B on Al's site in zinc-blende AlP (F-43m) (neutral, 1e20 defects/cm³) was studied in r2SCAN + T-matrix and Boltzmann transport (remark: this method missed its lab check), where its mean rate of pure mass-difference scattering of phonons by defects at 1 THz equals 0.012 ns⁻¹, its mean rate of pure mass-difference scattering of phonons by defects at 1.5 THz equals 0.062 ns⁻¹, its mean rate of pure mass-difference scattering of phonons by defects at 2 THz equals 0.21 ns⁻¹, its mean rate of pure mass-difference scattering of phonons by defects at 3 THz equals 1.5 ns⁻¹, its mean rate of pure mass-difference scattering of phonons by defects at 4 THz equals 7.5 ns⁻¹ and its mean rate of pure mass-difference scattering of phonons by defects at 6 THz equals 33 ns⁻¹. Within r2SCAN + T-matrix and Boltzmann transport, As on Si's site in 4H-SiC (P63mc) (4H polytype, quasi-cubic (k) Si site, charge +1, no free-carrier scattering, 1e20 defects/cm³) (remark: this method missed its lab check on dopants that give free carriers) is found to have a mean rate of pure mass-difference scattering of phonons by defects at 2 THz of 0.23 ns⁻¹, a mean rate of pure mass-difference scattering of phonons by defects at 3 THz of 1.4 ns⁻¹, a mean rate of pure mass-difference scattering of phonons by defects at 4 THz of 6.4 ns⁻¹, a mean rate of pure mass-difference scattering of phonons by defects at 6 THz of 120 ns⁻¹, a mean rate of pure mass-difference scattering of phonons by defects at 8 THz of 120 ns⁻¹ and a mean rate of pure mass-difference scattering of phonons by defects at 12 THz of 54 ns⁻¹. P on Sb's site in AlSb (F-43m) (neutral, 1e20 defects/cm³) was studied in r2SCAN + T-matrix and Boltzmann transport (remark: this method missed its lab check), where its mean rate of pure mass-difference scattering of phonons by defects at 0.5 THz equals 0.036 ns⁻¹, its mean rate of pure mass-difference scattering of phonons by defects at 1 THz equals 0.59 ns⁻¹, its mean rate of pure mass-difference scattering of phonons by defects at 1.5 THz equals 3.7 ns⁻¹, its mean rate of pure mass-difference scattering of phonons by defects at 2 THz equals 15 ns⁻¹ and its mean rate of pure mass-difference scattering of phonons by defects at 3 THz equals 76 ns⁻¹. Within r2SCAN + T-matrix and Boltzmann transport, S substituting for P in gallium(III) phosphide (+1 charge state, 1 × 10²⁰ defects per cm³, excluding phonon scattering by free carriers) (remark: this method missed its lab check on dopants that give free carriers) is found to have a mean rate of pure mass-difference scattering of phonons by defects at 0.5 THz of 2.2e-06 ns⁻¹, a mean rate of pure mass-difference scattering of phonons by defects at 1 THz of 3.8e-05 ns⁻¹, a mean rate of pure mass-difference scattering of phonons by defects at 1.5 THz of 0.00022 ns⁻¹, a mean rate of pure mass-difference scattering of phonons by defects at 2 THz of 0.00092 ns⁻¹ and a mean rate of pure mass-difference scattering of phonons by defects at 3 THz of 0.0090 ns⁻¹. Rh substituting for Ga in gallium(III) nitride (+2 charge state, 1 × 10²⁰ defects per cm³, excluding phonon scattering by free carriers) was studied in r2SCAN + T-matrix and Boltzmann transport (remark: this method missed its lab check on dopants that give free carriers), where its mean rate of pure mass-difference scattering of phonons by defects at 1 THz equals 0.011 ns⁻¹, its mean rate of pure mass-difference scattering of phonons by defects at 1.5 THz equals 0.059 ns⁻¹, its mean rate of pure mass-difference scattering of phonons by defects at 2 THz equals 0.21 ns⁻¹, its mean rate of pure mass-difference scattering of phonons by defects at 3 THz equals 1.8 ns⁻¹, its mean rate of pure mass-difference scattering of phonons by defects at 4 THz equals 15 ns⁻¹ and its mean rate of pure mass-difference scattering of phonons by defects at 6 THz equals 14 ns⁻¹. Within PBEsol (partly with r2SCAN force constants) + T-matrix and Boltzmann transport, Cl on O's site in wurtzite BeO (P63mc) (charge +1, no free-carrier scattering, 1e20 defects/cm³) (remark: the same calculation in r2SCAN missed its lab check on dopants that give free carriers) is found to have a mean rate of pure mass-difference scattering of phonons by defects at 3 THz of 0.28 ns⁻¹, a mean rate of pure mass-difference scattering of phonons by defects at 4 THz of 1.0 ns⁻¹, a mean rate of pure mass-difference scattering of phonons by defects at 6 THz of 8.5 ns⁻¹, a mean rate of pure mass-difference scattering of phonons by defects at 8 THz of 54 ns⁻¹, a mean rate of pure mass-difference scattering of phonons by defects at 12 THz of 44 ns⁻¹ and a mean rate of pure mass-difference scattering of phonons by defects at 16 THz of 52 ns⁻¹. O on As's site in zinc-blende AlAs (F-43m) (charge -1, O relaxed off the site, no free-carrier scattering, 1e20 defects/cm³) was studied in PBEsol (partly with r2SCAN force constants) + T-matrix and Boltzmann transport (remark: the same calculation in r2SCAN missed its lab check on dopants that give free carriers), where its mean rate of pure mass-difference scattering of phonons by defects at 0.5 THz equals 0.012 ns⁻¹, its mean rate of pure mass-difference scattering of phonons by defects at 1 THz equals 0.20 ns⁻¹, its mean rate of pure mass-difference scattering of phonons by defects at 1.5 THz equals 1.1 ns⁻¹, its mean rate of pure mass-difference scattering of phonons by defects at 2 THz equals 4.3 ns⁻¹, its mean rate of pure mass-difference scattering of phonons by defects at 3 THz equals 35 ns⁻¹ and its mean rate of pure mass-difference scattering of phonons by defects at 4 THz equals 83 ns⁻¹. P on Ga's site in beta-Ga2O3 (C2/m) (tetrahedral Ga site, charge +2, no free-carrier scattering, 1e20 defects/cm³) was studied in PBEsol (partly with r2SCAN force constants) + T-matrix and Boltzmann transport (remark: the same calculation in r2SCAN missed its lab check on dopants that give free carriers), where its mean rate of pure mass-difference scattering of phonons by defects at 1.5 THz equals 0.14 ns⁻¹, its mean rate of pure mass-difference scattering of phonons by defects at 2 THz equals 0.53 ns⁻¹, its mean rate of pure mass-difference scattering of phonons by defects at 3 THz equals 2.9 ns⁻¹, its mean rate of pure mass-difference scattering of phonons by defects at 4 THz equals 13 ns⁻¹ and its mean rate of pure mass-difference scattering of phonons by defects at 6 THz equals 27 ns⁻¹. Ta substituting for Ga in indium gallium zinc oxide (#160) (ordered structure, +2 charge state, defect concentration 1×10²⁰ cm⁻³, electron-phonon scattering neglected) was studied in HSE06 (partly with r2SCAN force constants) + T-matrix and Boltzmann transport (remark: the same calculation in r2SCAN missed its lab check on dopants that give free carriers; the real, disordered material conducts heat much less well), where its mean rate of pure mass-difference scattering of phonons by defects at 0.5 THz equals 0.014 ns⁻¹, its mean rate of pure mass-difference scattering of phonons by defects at 1 THz equals 0.24 ns⁻¹, its mean rate of pure mass-difference scattering of phonons by defects at 1.5 THz equals 1.5 ns⁻¹, its mean rate of pure mass-difference scattering of phonons by defects at 2 THz equals 6.1 ns⁻¹, its mean rate of pure mass-difference scattering of phonons by defects at 3 THz equals 13 ns⁻¹ and its mean rate of pure mass-difference scattering of phonons by defects at 4 THz equals 47 ns⁻¹. Se substituting for N in aluminum nitride (+1 charge state, 1 × 10²⁰ defects per cm³, excluding phonon scattering by free carriers) was studied in r2SCAN + T-matrix and Boltzmann transport (remark: this method missed its lab check on dopants that give free carriers), where its mean rate of pure mass-difference scattering of phonons by defects at 2 THz equals 0.79 ns⁻¹, its mean rate of pure mass-difference scattering of phonons by defects at 3 THz equals 5.5 ns⁻¹, its mean rate of pure mass-difference scattering of phonons by defects at 4 THz equals 29 ns⁻¹, its mean rate of pure mass-difference scattering of phonons by defects at 6 THz equals 200 ns⁻¹, its mean rate of pure mass-difference scattering of phonons by defects at 8 THz equals 60 ns⁻¹ and its mean rate of pure mass-difference scattering of phonons by defects at 12 THz equals 88 ns⁻¹. Zr substituting for Sn in rutile stannic oxide (neutral point defects, number density 1·10²⁰ cm⁻³) was studied in r2SCAN + T-matrix and Boltzmann transport (remark: this method missed its lab check), where its mean rate of pure mass-difference scattering of phonons by defects at 1.5 THz equals 0.044 ns⁻¹, its mean rate of pure mass-difference scattering of phonons by defects at 2 THz equals 0.16 ns⁻¹, its mean rate of pure mass-difference scattering of phonons by defects at 3 THz equals 1.3 ns⁻¹, its mean rate of pure mass-difference scattering of phonons by defects at 4 THz equals 7.7 ns⁻¹, its mean rate of pure mass-difference scattering of phonons by defects at 6 THz equals 11 ns⁻¹ and its mean rate of pure mass-difference scattering of phonons by defects at 8 THz equals 6.8 ns⁻¹. Within r2SCAN + T-matrix and Boltzmann transport, W substituting for B in boron nitride (#216) (uncharged, spin moment 1 μB per defect, 1e20 defects per cm³) (remark: this method missed its lab check; leaves out scattering by the defect's spin or reorientation; the force constants are rough) is found to have a mean rate of pure mass-difference scattering of phonons by defects at 3 THz of 9.4 ns⁻¹, a mean rate of pure mass-difference scattering of phonons by defects at 4 THz of 83 ns⁻¹, a mean rate of pure mass-difference scattering of phonons by defects at 6 THz of 550 ns⁻¹, a mean rate of pure mass-difference scattering of phonons by defects at 8 THz of 110 ns⁻¹, a mean rate of pure mass-difference scattering of phonons by defects at 12 THz of 54 ns⁻¹ and a mean rate of pure mass-difference scattering of phonons by defects at 16 THz of 54 ns⁻¹.